[r2SCAN+rVV10] hydroxylated monoclinic HfO2 (-111) facet with 2.3 terminal OH and 2.3 μ-OH groups per nm², surface Hf atom (bonded to 6 O, and to O of the adsorbate; 1.8 Å below the adsorbate-free surface's top heavy atom) beside intact adsorbed acetic acid, coverage 0.76 per nm² (remark: at best metastable, as a reacted form is lower): shortest bond length Hf-O = 2.08 Å, longest bond length Hf-O = 2.25 Å, bond length Hf-O (to the adsorbate) = 2.18 Å